Calculated properties

DFT-HSE06 predicts that the LaCoGe$_{3}$ (1 0 0) surface (I4mm, No. 107) (film thickness 8.6 Å) (remark: doubtful: it includes the strain energy of another functional's geometry) has a surface formation energy of 1.12 J m⁻². DFT-HSE06 gives the (11-20) surface of HgSnS (P3m1) (5.9 Å film) (remark: doubtful: it includes the strain energy of another functional's geometry) a surface formation energy of 0.05 J m⁻². In experiments on GaP (zinc-blende, F-43m), the surface energy is 1.9 J/m² ((110) face). CHGNet 0.3.0 (machine-learned potential) predicts that the (001) surface of rock-salt GaP (Fm-3m) (5.1 Å film) has a surface formation energy of 0.05 J m⁻². DFT-PBEsol predicts that the Ir$_{2}$Rh (0001) surface (P$\bar{3}$m1, No. 164) (film thickness 6.6 Å) has a surface formation energy of 2.64 J m⁻². DFT-r2SCAN predicts that the NpAsTe (1 0 0) surface (P4/nmm, No. 129) (film thickness 8.1 Å) (remark: doubtful: the cell isn't fully relaxed) has a surface formation energy of 0.55 J m⁻². DFT-PBEsol gives the PdPt$_{2}$Sb$_{2}$ (10$\bar{1}$1) surface (R$\bar{3}$m, No. 166) (film thickness 10.3 Å) a surface formation energy of 1.13 J m⁻². DFT (LDA) predicts that the Mg$_{2}$FeGa$_{3}$ (10$\bar{1}$0) surface (P6$_{3}$/mmc, No. 194) (film thickness 13.5 Å) (remark: doubtful: it includes the strain energy of another functional's geometry) has a surface formation energy of 0.99 J m⁻². r2SCAN+SOC gives the cubic Ca$_{2}$Sn (1 1 1) surface (film thickness 8.6 Å) (remark: doubtful: it includes the strain energy of another functional's geometry) a surface formation energy of 0.50 J m⁻². DFT-r2SCAN gives the SrAl$_{2}$Ge$_{2}$O$_{8}$ (10$\bar{1}$1) surface (P$\bar{3}$, No. 147) (film thickness 11.9 Å) a surface formation energy of 1.20 J m⁻². DFT-PBEsol gives the Ba$_{4}$AsP (1 0 1) surface (P4/mmm, No. 123) (film thickness 13.2 Å) a surface formation energy of 0.40 J m⁻². SevenNet-l3i5 (machine-learned potential) gives the wurtzite-stannite Li$_{2}$CdGeS$_{4}$ (0 1 0) surface (film thickness 13.6 Å) a surface formation energy of 0.20 J m⁻². DFT-PBEsol predicts that the CrB-type NiB (0 0 1) surface (film thickness 5.9 Å) has a surface formation energy of 2.83 J m⁻². DFT-PBEsol gives the Ta$_{2}$Nb$_{5}$ (10$\bar{1}$1) surface (R$\bar{3}$m, No. 166) (film thickness 7.9 Å) a surface formation energy of 2.73 J m⁻². DFT-HSE06 predicts that the LaAg$_{4}$Al$_{2}$ (1 0 0) surface (I4/mmm, No. 139) (film thickness 7.0 Å) (remark: doubtful: it includes the strain energy of another functional's geometry) has a surface formation energy of 1.01 J m⁻². DFT-PBEsol gives the Ta$_{3}$Nb$_{5}$ (1 1 0) surface (P4/mmm, No. 123) (film thickness 4.6 Å) a surface formation energy of 2.41 J m⁻². HISS predicts that the (100) surface of CoPt4Ni4 (I4/mmm) (11.9 Å film) (remark: doubtful: it includes the strain energy of another functional's geometry) has a surface formation energy of 1.72 J m⁻².